DFT results

compound, space group, method, result
Ti2Pt3Ga, P2/m, r²SCAN, D(E_F) 0.30 per eV per atom
Sr2Rh3Ga, R-3m, r²SCAN, K_0 103 GPa